Simulation summary

Calculations on α-cristobalite SiO₂(101) with 4.9 Si-CH₃ per nm² and adsorbed GeH₄ (molecular adsorption, coverage 0.61 nm⁻²) with r²SCAN+rVV10 yield a min. nonbonded d(Ge···H), Ge in adsorbate, H in surface of 3.02 Å and a largest Δd(Ge-H) on adsorption of 0.004 Å.